Computed values

DFT (LDA) run on VBC(11-20) [P-6m2], 4.1 Å thick film finished: mean nearest-neighbour (NN) spacing = 1.783 Å, film thickness measured between the outermost atomic centers = 2.841 Å, minimum interatomic distance = 1.540 Å